Crystal	Symmetry	Functional	Result
BrCl3Li4	Pm-3m	DFT (PBEsol)	theoretical electronic band gap 5.92 eV
LuBrI2	P21/m	r2SCAN+D3(BJ)	V/N 36.8 Å3/atom